Q: What does r2SCAN+rVV10 give for the (101) surface of tetragonal BaMn2Bi2 in I4/mmm, tetragonal (terminated by Bi over Mn)?
A: The μ_loc (topmost Mn atoms) is 4.28 μB.